DFT results

elementary step CH2N* → HCN* + H* on the Al/Cu-terminated η2-CuAl(001) surface, with cell axes ordered b < c < a by harmonic transition-state theory on optB88-vdW//rev-vdW-DF2 (remark: the same calculation in rev-vdW-DF2 missed its lab check on barriers) → decadic logarithm of the forward rate coefficient in s⁻¹ at 200 °C 1.7, decadic logarithm of the forward rate coefficient in s⁻¹ at 300 °C 3.6, decadic logarithm of the forward rate coefficient in s⁻¹ at 400 °C 5.0, log10(k_rev/s⁻¹) at 300 °C, per site at unit coverages 6.8
cubic InP (indium(III) phosphide) (space group F-43m, cubic), C_In at the P core of the 90° Shockley partial dislocation, Burgers vector 1/6⟨112⟩, line along ⟨110⟩, glide plane (111), core structure: glide set, with the double-period reconstruction, one defect per 16.7 Å of line by DFT-r2SCAN (remark: this method missed its lab check in Si) → Eb to the dislocation (Eb > 0 attractive), EF − E_VBM = 0.49 eV 0.92 eV, Eb to the dislocation (Eb > 0 attractive), EF − E_VBM = 1.03 eV 1.67 eV
a-HfO2/a-InGa3Zn2O8 stack, Hf atom (bonded to 8 O at 1.99 to 2.40 Å; 3.2 Å from the defect's centre; 2.9 Å into the amorphous HfO2 from the interface) at an O vacancy with added N (charge +4; spin moment 1 μB; 0.3 Å into the amorphous HfO2 from the interface) in a stack by PBEsol ΔSCF on HSE06 geometries (remark: atoms' shifts narrowly missed their lab check; one small model of the interface; includes a wider rearrangement of the stack; atoms move off their sites; the frozen core made Hf's shifts 21% too large in test molecules) → Hf 4f binding energy shift due to initial-state effects, relative to the line averaged over the interior of the amorphous HfO2 before the defect is introduced 0.46 eV, Hf 4f final-state shift, referenced to the mean peak position in the interior of the pristine amorphous HfO2 -0.08 eV
corundum (aluminium oxide), Mg–C complex (Mg_Al–C_Al), charge -1, spin 1/2, about C1 symmetry, nucleus: O with 1 C at 1.37 Å, 1 Mg at 2.01 Å and 2 Al at 2.08 to 2.12 Å, 1.37 Å from the atom with the most spin by DFT-HSE06 → ¹⁷O isotropic hyperfine coupling constant -25.3 MHz, anisotropic part b of the ¹⁷O hyperfine interaction (A∥ = a_iso + 2b) -12.4 MHz, ¹⁷O quadrupolar coupling constant CQ -9.48 MHz, quadrupole asymmetry parameter 0.21, spin density integrated over the atom's Voronoi cell 0.063 electrons, s-orbital spin population in the atom's PAW sphere 0.003 electrons
α-quartz SiO2(0001) with 9.7 F per nm², after replacing 2.1 O per nm² by 2 F each, surface area of 1.44 nm² per cell by r2SCAN+rVV10 (remark: from a provisional projection) → initial-state average ICOHP of the back bonds to O left unbroken, for surface Si that gains 1 added F neighbours -9.15 eV, mean ICOHP of remaining silicon–oxygen back bonds after the modification at surface Si attached to 1 added F -9.28 eV
Se vacancy–H complex near the amorphous Al2O3/monolayer WSe2 interface, z = 1.6 Å into the WSe2 monolayer, with z = 0 at interface 1 by HISS (remark: one site in one model; includes a wider rearrangement of the stack; the passivant doesn't stay bonded at the defect; the defect moves or rebonds away from this site; its depth differs with its charge; not checked against measurements) → ΔE of passivation with a H2 molecular reference at EF = E_midgap(1L WSe2), negative = exothermic -0.54 eV
MgO (space group Fm-3m), N on O's site next to Na on Mg's site, charge +4, Cs symmetry, atom: the defect's N, with 3 O, 3 Mg and 1 Na as neighbours by DFT-r2SCAN → largest wavenumber from the one-atom partial Hessian (rest of the lattice frozen) 824 1/cm, ν̃_E (intermediate-stiffness axis, all other atoms fixed) 651 1/cm, Einstein wavenumber along the softest principal axis (all other atoms fixed) 630 1/cm
freestanding ZrO2 membrane with (-111) faces and 6 cation layers, derived from the monoclinic P21/c polymorph, with 2 H2O taken up on each face, doped with 1 Al for Zr and 1 interstitial H per 44 Å² cell, dopants in the second cation layer by LDA on r2SCAN+rVV10 geometries (remark: not checked against measurements; sensitive to the arrangement of H) → vacuum-level offset of the doped film minus that of the undoped film (dopant-side face relative to the opposite face) -0.12 eV
reaction Si2Cl6* → 2 SiCl3* on Si-terminated tetragonal MoSi2(112) precovered with 2.4 (CH3)3CN per nm², in-plane cell area 1.65 nm² by optB88-vdW//rev-vdW-DF2 (remark: the same calculation in rev-vdW-DF2 missed its lab check on clean surfaces' barriers; only an estimate, as no saddle converged) → forward barrier Ea,fwd, referenced to the adsorbed reactant 1.38 eV, apparent activation energy relative to the gas-phase reactant 0.65 eV
amorphous Ga2O3, O atom (bonded to 3 Ga; 2.83 Å from the defect) at an O vacancy holding two H (charge +2; as one H on metal and a hydroxyl; the missing O was bonded to 3 Ga; nearest metals Ga at 1.7 Å, Ga at 2.1 Å, Ga at 2.9 Å, Ga at 3.3 Å and Ga at 3.4 Å) by DFT-r2SCAN (remark: such values missed their lab check; a learned potential made the glass) → ¹⁷O quadrupolar coupling constant C_Q 5.79 MHz, η (EFG) 0.43
(001)-oriented monoclinic P21/c HfO2 between two Ta-ended TaN(111) electrodes, short-circuited, 8 cation planes thick, clamped to the polar phase's lattice, twofold axis a along the polar phase's long axis, rock-salt TaN strained to fit the film, abrupt single-domain model, at the narrower of its two interfaces by r2SCAN+rVV10 (remark: not checked against measurements; the film reconstructed here) → interfacial O–Ta contact density (O in the film, Ta in the electrode) 19.1 per nm², shortest contact distance between film O and electrode Ta atoms 2.07 Å, avg. contact length, film O to electrode Ta 2.22 Å, interfacial Hf–Ta contact density (Hf in the film, Ta in the electrode) 29.3 per nm², shortest contact distance between film Hf and electrode Ta atoms 2.80 Å, avg. contact length, film Hf to electrode Ta 3.33 Å
chlorinated monoclinic HfO2(-111) with 2.3 terminal and 6.9 bridging Cl per nm², recoil ejection of HfCl from the surface, centre-of-mass kick of 22.82 eV on HfCl along the outward normal, anchored by 5 Hf-O and 1 Hf-Cl bonds, Hf 2.30 Å under the highest atom, 1.31 nm² cell, 0 K, one trajectory, fragment defined as the kicked atoms plus attached ligands, excluding any that came off by r2SCAN molecular dynamics → vertical rise of the escaping fragment at 109.73 fs 3.52 Å, vertical rise of the escaping fragment at 139.9 fs 4.02 Å, vertical rise of the escaping fragment at 172.9 fs 4.52 Å, vertical rise of the escaping fragment at 211.9 fs 5.03 Å, vertical rise of the escaping fragment at 259.9 fs 5.52 Å, vertical rise of the escaping fragment at 307.9 fs 6.02 Å